Computed values

* Rh1 Si1 [Pnma], v_Si migration, host-atom diffusion, axes chosen so that c > a > b: PBEsol on r2SCAN geometries (remark: not checked against measurements; a lower path may be missing; activation energies built on it missed their lab check) diffusion barrier along [010] 1.19 eV, upper bound on the migration barrier for three-dimensional diffusion 1.80 eV
* fluorite CaF2, migration of the Zn_Ca–v_Ca pair, path: the lowest for long-range travel, charge -2: PBEsol (remark: not checked against measurements) barrier height for migration 1.62 eV
* Mo1 P1 [P-6m2], interstitial cadmium (Cd_i) diffusion: RPBE on r2SCAN geometries (remark: not checked against measurements) migration energy in the (001) plane 1.27 eV, migration barrier in all three dimensions 2.25 eV, formation energy of the highest transition state for Cd migration, referenced to bulk Cd 9.01 eV, ΔE (true interstitial − most stable form, on a host atom's site) 1.08 eV, diffusion barrier between interstitial sites, excluding paths that rest on a host atom's site 1.18 eV
* C1 W1 [P-6m2], interstitial titanium (Ti_i) diffusion: RPBE on r2SCAN geometries (remark: not checked against measurements) migration energy in the (001) plane 1.71 eV, upper bound on the migration barrier for three-dimensional diffusion 2.60 eV, formation energy of the highest transition state for Ti migration, referenced to bulk Ti 11.06 eV